First-principles data

We ran PET-OMAD-S (machine-learned potential) on orthorhombic GeSi8C (Imm2) and found that its lowest optical-branch frequency at the BZ center (negative for an imaginary mode) is 90.79 cm⁻¹. When tetragonal CsRbFCl (P4mm) is calculated with GGA-PBE, the lowest optical-branch frequency at the BZ center (negative for an imaginary mode) is 28.86 cm⁻¹, the orientationally averaged electronic relative permittivity εr,∞ is 2.179, the directionally averaged long-wavelength refractive index is 1.476 and the double refraction (ne − no) is -0.005. We ran GGA-PBE on elemental silicon-XII (at 5 GPa) and found that its lowest optical-branch frequency at the BZ center (negative for an imaginary mode) is 116.8 cm⁻¹. When B2 iron rhodium (Pm-3m) (-1.5% biaxial strain in the (001) plane) is calculated with GGA-PBEsol, the lowest optical-branch frequency at the BZ center (negative for an imaginary mode) is 202.1 cm⁻¹. When cubic ordered NaBr0.75Cl0.25 (Pm-3m) (at 1 GPa) is calculated with GGA-PBEsol, the lowest optical-branch frequency at the BZ center (negative for an imaginary mode) is 53.07 cm⁻¹, the orientationally averaged electronic relative permittivity εr,∞ is 2.885, the directionally averaged long-wavelength refractive index is 1.699 and the double refraction (ne − no) is 0.000. When MgCdS2 (R3m) is calculated with PET-OMat-S (machine-learned potential), the lowest optical-branch frequency at the BZ center (negative for an imaginary mode) is 60.71 cm⁻¹. We ran PET-OMat-S (machine-learned potential) on Zr5CrN6 (Pmmm) and found that its lowest optical-branch frequency at the BZ center (negative for an imaginary mode) is 105.1 cm⁻¹. We ran PET-OMat-S+D3(BJ) (machine-learned potential) on Mo2S3Te (P3m1) and found that its lowest optical-branch frequency at the BZ center (negative for an imaginary mode) is 30.65 cm⁻¹. When hexagonal ZrSiC2 (P63mc) (-2.25% uniaxial strain along [0001], other dimensions held) is calculated with r²SCAN, the lowest optical-branch frequency at the BZ center (negative for an imaginary mode) is 19.34 cm⁻¹, the orientationally averaged electronic relative permittivity εr,∞ is 12.06 and the directionally averaged long-wavelength refractive index is 3.473. We ran GGA-PBEsol on orthorhombic ordered Mg0.25Cd0.25Zn0.5O (Amm2) (+1.6% uniaxial strain along [010]) and found that its lowest optical-branch frequency at the BZ center (negative for an imaginary mode) is 47.08 cm⁻¹. When Ru2AsSe (Pmm2) is calculated with DFT-LDA, the lowest optical-branch frequency at the BZ center (negative for an imaginary mode) is 53.95 cm⁻¹. We ran MACE-MPA-0 (machine-learned potential) on trigonal Ba3HfTi2O9 (P-3m1) and found that its lowest optical-branch frequency at the BZ center (negative for an imaginary mode) is -152.4 cm⁻¹. We ran PET-OMat-S (machine-learned potential) on wurtzite aluminium nitride (+1.6% uniaxial strain along [0001]) and found that its lowest optical-branch frequency at the BZ center (negative for an imaginary mode) is 234.0 cm⁻¹. When chalcopyrite MgSiN2 (I-42d) (-3.6% biaxial strain in the (001) plane) is calculated with GGA-PBEsol, the lowest optical-branch frequency at the BZ center (negative for an imaginary mode) is 301.3 cm⁻¹. When C15 MgZn2 (Fd-3m) is calculated with revPBE, the lowest optical-branch frequency at the BZ center (negative for an imaginary mode) is 70.19 cm⁻¹. When tetragonal ordered Sn0.5Si0.5O2 (I-4) is calculated with GGA-PBE, the lowest optical-branch frequency at the BZ center (negative for an imaginary mode) is 116.5 cm⁻¹ and the orientationally averaged electronic relative permittivity εr,∞ is 2.613. We ran r²SCAN on cubic YPdSn (F-43m) and found that its lowest optical-branch frequency at the BZ center (negative for an imaginary mode) is 121.0 cm⁻¹. We ran SevenNet-0 (machine-learned potential) on monoclinic ordered Sn0.5Ge0.5Sb2Te4 (Cm) and found that its lowest optical-branch frequency at the BZ center (negative for an imaginary mode) is -58.44 cm⁻¹. When trigonal Zn3S2Se (P3m1) (at 1.5 GPa) is calculated with SevenNet-0 (machine-learned potential), the lowest optical-branch frequency at the BZ center (negative for an imaginary mode) is 58.70 cm⁻¹. We ran Stillinger-Weber (force field) on a sheet of WS2 and found that its lowest optical-branch frequency at the BZ center (negative for an imaginary mode) is 276.9 cm⁻¹. When trigonal FeRhAsBi (P3m1) is calculated with PET-OMat-S (machine-learned potential) (remark: not the ground state), the lowest optical-branch frequency at the BZ center (negative for an imaginary mode) is 104.1 cm⁻¹. We ran DFT-LDA on rhombohedral NaYAsBr (R3m) (at 4 GPa) and found that its lowest optical-branch frequency at the BZ center (negative for an imaginary mode) is 98.01 cm⁻¹. We ran PET-MAD-S 1.6 (machine-learned potential) on cubic perovskite sodium metatantalate and found that its lowest optical-branch frequency at the BZ center (negative for an imaginary mode) is -71.55 cm⁻¹. When tetragonal Ba2ZrS4 (I4/mmm) (-1% biaxial strain in the (001) plane) is calculated with GGA-PBEsol, the lowest optical-branch frequency at the BZ center (negative for an imaginary mode) is -46.08 cm⁻¹. When a sheet of SnSe (+2.4% biaxial strain in its plane) is calculated with r²SCAN, the lowest optical-branch frequency at the BZ center (negative for an imaginary mode) is 56.95 cm⁻¹. When OII-hafnium dioxide (+1% biaxial strain in the (010) plane) is calculated with GGA-PBE, the lowest optical-branch frequency at the BZ center (negative for an imaginary mode) is 77.17 cm⁻¹, the orientationally averaged electronic relative permittivity εr,∞ is 5.675 and the directionally averaged long-wavelength refractive index is 2.382. When unstrained HfO2 (phase not stated) is measured, the electronic permittivity is 4 (refractive index squared) and the refractive index is 1.95 (infrared). When orthorhombic RhIrO4 (Cmmm) (at 12 GPa) is calculated with GGA-PBEsol, the lowest optical-branch frequency at the BZ center (negative for an imaginary mode) is 127.2 cm⁻¹. When rhombohedral ordered AlTe0.5Se0.5 (R3m) is calculated with PBE+D3(BJ), the lowest optical-branch frequency at the BZ center (negative for an imaginary mode) is 54.26 cm⁻¹. When monoclinic Ge2SnN4 (Pm) is calculated with PET-OMat-S (machine-learned potential), the lowest optical-branch frequency at the BZ center (negative for an imaginary mode) is 79.32 cm⁻¹. When MgAuP (P-62m) is calculated with GGA-PBE, the lowest optical-branch frequency at the BZ center (negative for an imaginary mode) is -80.52 cm⁻¹. When TiTaSi2 (Pmm2) is calculated with PET-MAD-S 1.6 (machine-learned potential), the lowest optical-branch frequency at the BZ center (negative for an imaginary mode) is 134.3 cm⁻¹. When cubic LiCaSn2 (F-43m) is calculated with GGA-PBEsol, the lowest optical-branch frequency at the BZ center (negative for an imaginary mode) is 65.26 cm⁻¹.